First-principles data

When an Ir dopant on an Al site (next to 1 N) in Al$_{6}$C$_{3}$N$_{2}$ [R$\bar{3}$m, rhombohedral] (1 in 24) is calculated with r²SCAN, the ΔE$_{sub}$ is 4.30 eV. When Cu substituting for In (4-fold site) in Pt3In7 [Im-3m] (1 in 28) is calculated with PBEsol (remark: doubtful), the ΔE$_{sub}$ is 1.42 eV. We ran r2SCAN+SOC on Pb substituting for Cu (site 1 of 2) in Cu2InAlO4 [Pmma] (1 in 8) (remark: doubtful: it includes the strain energy of another functional's geometry) and found that its ΔE$_{sub}$ is 1.31 eV. We ran HSE06 on a Pb dopant on a Ga site in CoGaPdTi [I$\bar{4}$m2, tetragonal] (1 in 8) and found that its ΔE$_{sub}$ is 2.20 eV. When a Pb dopant on a Nb site in D022 Al$_{3}$Nb [I4/mmm, tetragonal] (1 in 9) is calculated with PET-OMat-S (machine-learned potential), the ΔE$_{sub}$ is 4.39 eV. When Nb substituting for Hf in HfTiInAl [P4mm] (1 in 8) is calculated with r²SCAN, the ΔE$_{sub}$ is 0.07 eV. We ran PET-OMat-S (machine-learned potential) on a Hf dopant on a Ca site in CaRuZn [C2/m, monoclinic] (1 in 12) and found that its ΔE$_{sub}$ is -0.14 eV. When Ti substituting for Sc (9-fold site) in Sc5Si2Sb [Fmmm] (1 in 20) is calculated with SevenNet-0 (machine-learned potential), the ΔE$_{sub}$ is 0.39 eV. When an Au dopant on a Cu site (site 1 of 2) in Cu$_{6}$In$_{6}$La [C2/m, monoclinic] (1 in 12) is calculated with BLYP (remark: doubtful: it includes the strain energy of another functional's geometry), the ΔE$_{sub}$ is -0.52 eV. When Zn substituting for Ag in Sc4Ag2CuAl [R-3m] (1 in 8) is calculated with HSE06, the ΔE$_{sub}$ is -0.36 eV. When an Au dopant on a Pt site (13-fold site) in AlMg$_{5}$Pt$_{6}$ [Immm, orthorhombic] (1 in 12) is calculated with r²SCAN (remark: doubtful), the ΔE$_{sub}$ is 0.94 eV. We ran N12 on an As dopant on a Si site (site 1 of 2) in keatite (O$_{2}$Si) (1 in 12) and found that its ΔE$_{sub}$ is 6.90 eV. When a Sb dopant on a Te site in 1T-HfTe$_{2}$ (1 in 18) is calculated with r2SCAN+D3(BJ), the ΔE$_{sub}$ is 1.49 eV. We ran r2SCAN+SOC on a Ta dopant on a Zr site (next to 12 Zn and 4 Zr) in ScZn$_{8}$Zr$_{3}$ [P3m1, trigonal] (1 in 9) and found that its ΔE$_{sub}$ is 0.72 eV. We ran r2SCAN+SOC on an As dopant on a Sn site in Pt$_{2}$Si$_{2}$Sn [P6$_{3}$/mmc, hexagonal] (1 in 8) (remark: doubtful: it includes the strain energy of another functional's geometry) and found that its ΔE$_{sub}$ is 0.85 eV. We ran r²SCAN on an Al dopant on a Nb site in HfNbTe$_{4}$ [P$\bar{3}$m1, trigonal] (1 in 4) (remark: doubtful: it includes the strain energy of another functional's geometry) and found that its ΔE$_{sub}$ is 0.56 eV.